Calculations on Ag1 F6 In1 Rb2 [Fm-3m, #225] with HSE yield a net magnetic moment of 0.00 μB/atom.

With r2SCAN+rVV10, we obtain for I1 Ir1 La2 [P63/mmc, #194] a net magnetic moment of 0.00 μB/atom.

Calculations on LiPtGaAl [F-43m] with GGA-PBEsol yield a net magnetic moment of 0.00 μB/atom.

With r²SCAN, we obtain for B2 Ge1 Hg1 O6 [R-3, #148] a net magnetic moment of 0.00 μB/atom.

With r²SCAN, we obtain for alpha-As2Te3 [C2/m] a net magnetic moment of 0.00 μB/atom.

With r²SCAN, we obtain for C4 O12 Pb3 Sn1 [R3m, #160] a net magnetic moment of 0.00 μB/atom.

Calculations on Ge1 Ni4 Si3 Ta4 [Pm, #6] with r²SCAN yield a net magnetic moment of 0.00 μB/atom.

With HSE, we obtain for Nb2 O5 [P2/m, #10] a net magnetic moment of 0.00 μB/atom.

With r²SCAN, we obtain for MgTiB4 [P6/mmm] a net magnetic moment of 0.00 μB/atom.

Calculations on C1 N1 Nb1 O3 [C2, #5] with r2SCAN+rVV10 yield a net magnetic moment of 0.00 μB/atom.

With DFT-LDA, we obtain for Ta1 Te2 [P63/mmc, #194] a net magnetic moment of 0.00 μB/atom.

With r²SCAN, we obtain for AgSbSe2 [C2/c] a net magnetic moment of 0.00 μB/atom.